Simulation summary

## Mn-Rh-Al compound MnRh2Al3 [P4/mmm, No. 123], in the MnCo2Al3 lattice
hybrid DFT (HSE06) results
electronic density of states near the Fermi level (within about 0.2 eV): 0.201 states/eV per atom
spin polarisation of the electronic states near the Fermi level: -24.81 %
maximum spin magnetic moment on a single atom: 3.523 μB

## Ga2PN [P4/mmm, No. 123]
DFT-PBEsol results
electronic density of states near the Fermi level (within about 0.2 eV): 0.422 states/eV per atom
average Fermi velocity: 5.449 10⁵ m/s

## zinc lanthanum nitride ZnLa2N2 [I4/mmm, No. 139], in the MgLa2N2 lattice
r²SCAN+D3(BJ) results
electronic density of states near the Fermi level (within about 0.2 eV): 0.278 states/eV per atom

## Ni-Al compound Ni5Al3 [Cmmm, No. 65], (010)-plane biaxial strain: +1%
optB88-vdW results
electronic density of states near the Fermi level (within about 0.2 eV): 0.492 states/eV per atom
strain-induced change in total energy: 1.591 meV per atom
mean biaxial stress (tension positive): 2.125 GPa